Calculated properties

We ran HSE06 on r2SCAN geometries on an O atom (bonded to 2 In, 1 Ga and 2 Zn; to 1 In, 1 Ga and 2 Zn without the defect; 2.54 Å from the defect) at an O vacancy holding one H (charge +1; as H on metal; the missing O was bonded to 3 In and 1 Ga; nearest metals Ga at 1.9 Å, In at 2.3 Å, In at 2.4 Å, In at 2.5 Å and In at 3.0 Å) in low-density amorphous InGaZnO₄ (5.53 g/cm³) (remark: such values missed their lab check; a learned potential made the glass) and found that its ¹⁷O quadrupolar coupling constant C_Q is 0.91 MHz.

We ran r2SCAN with semicore states on an O atom (bonded to 2 Ga and 1 Zn at 1.79 to 2.10 Å) in amorphous In-Ga-Zn oxide (In:Ga:Zn = 1:1:4) (defect-free, quenched sample 2) (remark: such values missed their lab check; a learned potential made the glass) and found that its ¹⁷O quadrupolar coupling constant C_Q is 4.65 MHz.

We ran LAK on r2SCAN geometries on an O atom (bonded to 3 In and 1 Ga at 2.00 to 2.22 Å) in In-Ga-O in the amorphous phase (In:Ga at. ratio 3:1) (melt-quench model no. 4, without defects) (remark: such values missed their lab check; a learned potential made the glass) and found that its ¹⁷O quadrupolar coupling constant C_Q is 2.78 MHz.

When an O atom (bonded to 1 In and 2 Ga; 3.10 Å from the defect) at an O vacancy (charge 0; the missing O was bonded to 1 In, 1 Ga and 1 Zn; nearest metals Ga at 1.4 Å, Zn at 1.6 Å, In at 2.4 Å, Ga at 3.1 Å and In at 3.4 Å) in a-In–Ga–Zn–O with cation ratio In:Ga:Zn = 1:3:2 is calculated with LAK on r2SCAN geometries (remark: such values missed their lab check; a learned potential made the glass), the ¹⁷O quadrupolar coupling constant C_Q is 4.91 MHz.

When an O atom (bonded to 1 In and 2 Zn; to 2 In and 2 Zn without the defect; 2.61 Å from the defect) at an O vacancy holding one H (charge -1; as H on metal; the missing O was bonded to 4 In; nearest metals In at 1.7 Å, In at 2.2 Å, In at 2.3 Å, In at 2.6 Å and In at 3.7 Å) in a-In–Ga–Zn–O with cation ratio In:Ga:Zn = 5:1:6 is calculated with r2SCAN meta-GGA (remark: such values missed their lab check; a learned potential made the glass; it may ionize in a larger cell; metals trap two of the electrons, and in HSE06 such forms are almost never as stable as charge +1), the ¹⁷O quadrupolar coupling constant C_Q is 4.68 MHz and the electric field gradient asymmetry parameter is 0.21.

We ran HSE06 on r2SCAN geometries on an O atom (bonded to 1 In, 1 Ga and 2 Zn; 3.42 Å from the defect) at an O vacancy (charge +2; the missing O was bonded to 1 In and 3 Zn; nearest metals Zn at 2.0 Å, Zn at 2.0 Å, Zn at 2.3 Å, In at 2.4 Å and In at 3.3 Å) in a-In–Ga–Zn–O with cation ratio In:Ga:Zn = 1:1:2 (remark: such values missed their lab check; a learned potential made the glass; includes a lasting rearrangement of the glass) and found that its ¹⁷O quadrupolar coupling constant C_Q is 3.22 MHz.

When an O atom (bonded to 4 In; 3.42 Å from the defect) at an O vacancy (charge 0; the missing O was bonded to 2 In and 1 Ga; nearest metals In at 1.7 Å, In at 1.7 Å, Ga at 2.6 Å, Ga at 3.1 Å and Ga at 3.3 Å) in In-Ga-O in the amorphous phase (In:Ga at. ratio 2:1) is calculated with HSE06 on r2SCAN geometries (remark: such values missed their lab check; a learned potential made the glass; it may ionize in a larger cell), the ¹⁷O quadrupolar coupling constant C_Q is -1.41 MHz.

We ran LAK on r2SCAN geometries on an O atom (bonded to 1 In, 1 Ga and 1 Zn; 3.63 Å from the defect) at an O vacancy (charge 0; the missing O was bonded to 2 In and 2 Zn; nearest metals Zn at 1.6 Å, Zn at 1.9 Å, In at 2.1 Å, In at 2.5 Å and Ga at 3.4 Å) in a-In–Ga–Zn–O with cation ratio In:Ga:Zn = 2:1:1 (remark: such values missed their lab check; a learned potential made the glass) and found that its ¹⁷O quadrupolar coupling constant C_Q is 4.24 MHz.

When an O atom (bonded to 1 In, 1 Ga and 1 Zn; to 2 In, 1 Ga and 1 Zn without the defect; 2.42 Å from the defect) at an O vacancy (charge 0; the missing O was bonded to 2 In and 1 Ga; nearest metals In at 1.5 Å, In at 1.6 Å, Ga at 2.9 Å, Ga at 3.1 Å and In at 3.4 Å) in a-In–Ga–Zn–O with cation ratio In:Ga:Zn = 3:1:2 is calculated with r2SCAN meta-GGA (remark: such values missed their lab check; a learned potential made the glass; it may ionize in a larger cell; includes a lasting rearrangement of the glass), the ¹⁷O quadrupolar coupling constant C_Q is 4.74 MHz and the electric field gradient asymmetry parameter is 0.13.

We ran HSE06 on r2SCAN geometries on an O atom (bonded to 2 Ga and 2 Zn; 2.59 Å from the defect) at an O vacancy holding one H (charge -1; as H on metal; the missing O was bonded to 2 Ga and 2 Zn; nearest metals Ga at 1.3 Å, Zn at 1.8 Å, Zn at 2.0 Å, Zn at 3.1 Å and Ga at 3.6 Å) in a-In–Ga–Zn–O with cation ratio In:Ga:Zn = 1:3:6 (remark: such values missed their lab check; a learned potential made the glass; metals trap two of the electrons, and in HSE06 such forms are almost never as stable as charge +1; includes a lasting rearrangement of the glass) and found that its ¹⁷O quadrupolar coupling constant C_Q is 4.28 MHz.

When an O atom (bonded to 3 Ga; 2.91 Å from the defect) at an O vacancy (charge +2; the missing O was bonded to 3 Ga; nearest metals Ga at 2.1 Å, Ga at 2.6 Å, Ga at 2.7 Å, Ga at 3.1 Å and Ga at 3.4 Å) in In-Ga-O in the amorphous phase (In:Ga at. ratio 1:5) is calculated with r2SCAN meta-GGA (remark: such values missed their lab check; a learned potential made the glass; includes a lasting rearrangement of the glass), the ¹⁷O quadrupolar coupling constant C_Q is 6.74 MHz and the electric field gradient asymmetry parameter is 0.17.

We ran r2SCAN meta-GGA on an O atom (bonded to 3 In; 2.71 Å from the defect) at interstitial H (charge +1; as a hydroxyl; nearest metals Zn at 2.4 Å, Ga at 2.5 Å, In at 2.6 Å, In at 2.9 Å and Ga at 3.0 Å) in a-In–Ga–Zn–O with cation ratio In:Ga:Zn = 3:2:1 (remark: such values missed their lab check; a learned potential made the glass) and found that its ¹⁷O quadrupolar coupling constant C_Q is 5.35 MHz and its electric field gradient asymmetry parameter is 0.32.

We ran HSE06 on r2SCAN geometries on an O atom (bonded to 3 In and 1 Zn at 2.01 to 2.41 Å) in a-In–Ga–Zn–O with cation ratio In:Ga:Zn = 4:1:1 (melt-quench model no. 1, without defects) (remark: such values missed their lab check; a learned potential made the glass) and found that its ¹⁷O quadrupolar coupling constant C_Q is 1.67 MHz.

When an O atom (of a hydroxyl; neighbours Zn at 2.06 Å (which has 4 O), In at 2.30 Å (6 O), In at 2.37 Å (6 O); H at 0.970 Å; 0.97 Å from the defect) at interstitial H (charge -1; as a hydroxyl; nearest metals Zn at 2.7 Å, In at 2.7 Å, In at 2.8 Å, Zn at 2.8 Å and In at 3.0 Å) in In-Zn-O in the amorphous phase (In:Zn at. ratio 1:1) is calculated with r2SCAN meta-GGA (remark: such values missed their lab check; a learned potential made the glass; it may ionize in a larger cell; metals trap two of the electrons, and in HSE06 such forms are almost never as stable as charge +1; includes a lasting rearrangement of the glass), the ¹⁷O quadrupolar coupling constant C_Q is -6.55 MHz and the electric field gradient asymmetry parameter is 0.17.

We ran HSE06 on r2SCAN geometries on an O atom (bonded to 2 In and 1 Ga at 1.80 to 2.09 Å) in amorphous In-Ga oxide (In:Ga = 1:2) (defect-free, quenched sample 2) (remark: such values missed their lab check; a learned potential made the glass; the sign means little, as η is near 1) and found that its ¹⁷O quadrupolar coupling constant C_Q is -4.69 MHz.

We ran r2SCAN with semicore states on an O atom (bonded to 3 In and 1 Zn at 1.96 to 2.33 Å) in a-In–Ga–Zn–O with cation ratio In:Ga:Zn = 2:1:2 (melt-quench model no. 1, without defects) (remark: such values missed their lab check; a learned potential made the glass) and found that its ¹⁷O quadrupolar coupling constant C_Q is -2.13 MHz.

We ran LAK on r2SCAN geometries on an O atom (bonded to 4 In; 3.28 Å from the defect) at interstitial H (charge -1; as a hydroxyl; nearest metals In at 2.6 Å, In at 2.7 Å, In at 2.7 Å, In at 2.8 Å and In at 2.9 Å) in In₂O₃ with an amorphous structure (remark: such values missed their lab check; a learned potential made the glass; it may ionize in a larger cell; metals trap two of the electrons, and in HSE06 such forms are almost never as stable as charge +1) and found that its ¹⁷O quadrupolar coupling constant C_Q is 1.51 MHz.

When an O atom (bonded to 2 In and 1 Zn at 1.97 to 2.15 Å) in a-In–Ga–Zn–O with cation ratio In:Ga:Zn = 2:2:1 (melt-quench model no. 3, without defects) is calculated with r2SCAN with semicore states (remark: such values missed their lab check; a learned potential made the glass), the ¹⁷O quadrupolar coupling constant C_Q is 4.10 MHz.

We ran HSE06 on r2SCAN geometries on an O atom (bonded to 3 Ga; to 2 Ga without the defect; 3.65 Å from the defect) at interstitial H (charge -1; as a hydroxyl; nearest metals Ga at 2.5 Å, Ga at 2.5 Å, Ga at 2.6 Å, Ga at 2.7 Å and Ga at 2.7 Å) in Ga₂O₃ with an amorphous structure (remark: such values missed their lab check; a learned potential made the glass; metals trap two of the electrons, and in HSE06 such forms are almost never as stable as charge +1; includes a lasting rearrangement of the glass) and found that its ¹⁷O quadrupolar coupling constant C_Q is 4.99 MHz.

We ran LAK on r2SCAN geometries on an O atom (bonded to 1 In and 2 Ga; 3.28 Å from the defect) at an O vacancy (charge +2; the missing O was bonded to 1 In, 2 Ga and 1 Zn; nearest metals Ga at 1.9 Å, Ga at 2.2 Å, Zn at 2.3 Å, In at 2.7 Å and Ga at 3.0 Å) in amorphous In-Ga-Zn oxide (In:Ga:Zn = 2:3:1) (remark: such values missed their lab check; a learned potential made the glass) and found that its ¹⁷O quadrupolar coupling constant C_Q is 5.39 MHz.

We ran r2SCAN meta-GGA on an O atom (bonded to 1 In and 2 Zn at 1.89 to 2.02 Å) in a-In–Ga–Zn–O with cation ratio In:Ga:Zn = 3:1:1 (melt-quench model no. 3, without defects) (remark: such values missed their lab check; a learned potential made the glass) and found that its ¹⁷O quadrupolar coupling constant C_Q is 5.00 MHz and its electric field gradient asymmetry parameter is 0.78.

We ran r2SCAN meta-GGA on an O atom (bonded to 2 In and 1 Zn; 3.12 Å from the defect) at interstitial H (charge +1; as a hydroxyl; nearest metals Zn at 2.4 Å, In at 2.7 Å, In at 2.9 Å, In at 2.9 Å and In at 2.9 Å) in a-In–Ga–Zn–O with cation ratio In:Ga:Zn = 5:1:3 (remark: such values missed their lab check; a learned potential made the glass; includes a lasting rearrangement of the glass) and found that its ¹⁷O quadrupolar coupling constant C_Q is 5.33 MHz and its electric field gradient asymmetry parameter is 0.57.

When an O atom (bonded to 2 Ga and 1 Zn; 3.95 Å from the defect) at an O vacancy (charge +2; the missing O was bonded to 2 Ga and 1 Zn; nearest metals Zn at 2.6 Å, Ga at 2.9 Å, Ga at 3.0 Å, Ga at 3.1 Å and Ga at 3.2 Å) in amorphous Ga-Zn oxide (Ga:Zn = 2:1) is calculated with HSE06 on r2SCAN geometries (remark: such values missed their lab check; a learned potential made the glass), the ¹⁷O quadrupolar coupling constant C_Q is 5.19 MHz.